monoclinic ordered Zr₀.₅Ti₀.₅Te₂ (space group C2/m) by r²SCAN+rVV10 => net magnetization 0.00 Bohr magnetons per atom
cubic K₃SeF (space group Pm3̄m) by r2SCAN => net magnetization 0.00 Bohr magnetons per atom